1. PbSTe, 2D form, on the lattice of SnSTe: PBE (remark: doubtful) mean nearest-neighbor separation 2.896 angstrom, vertical distance between the top and bottom atoms 3.912 angstrom, mean distance d_avg of the 6 nearest atoms from the Pb site 2.993 angstrom
2. orthorhombic MnAl6: AM05 density of states within about 0.4 eV of the Fermi energy 0.342 states/eV per atom